DFT results

| formula | space group | theory | result |
|---|---|---|---|
| rhombohedral Sc2BiS | R-3m, rhombohedral | SevenNet-l3i5 (machine-learned potential) | arithmetic mean of the Voigt and Reuss shear moduli 27.71 GPa; E_Hill 74.78 GPa; elastic stiffness constant C11 119.3 GPa; elastic stiffness constant C12 56.42 GPa; elastic stiffness constant C13 66.75 GPa; elastic stiffness constant C33 128.7 GPa |
| monoclinic lead tetragermanate (PbGe4O9) | C2, monoclinic | r2SCAN meta-GGA | arithmetic mean of the Voigt and Reuss shear moduli 50.87 GPa; E_Hill 133.6 GPa; ν_H 0.313; v_L (polycrystal) 5.596 km/s; transverse sound velocity v_t of the polycrystalline aggregate 2.919 km/s |
| Ba2SnTe3 | P-3m1 | r2SCAN meta-GGA | arithmetic mean of the Voigt and Reuss shear moduli 18.99 GPa; E_Hill 48.11 GPa; elastic stiffness constant C11 57.32 GPa; elastic stiffness constant C12 17.11 GPa; elastic stiffness constant C13 27.23 GPa |
| tetragonal TiNb4Mo5 | P4/mmm, tetragonal | PET-OMat-S (machine-learned potential) | arithmetic mean of the Voigt and Reuss shear moduli 32.24 GPa; E_Hill 91.76 GPa; elastic stiffness constant C11 304.2 GPa; elastic stiffness constant C12 146.6 GPa; elastic stiffness constant C13 147.1 GPa; elastic stiffness constant C33 298.3 GPa |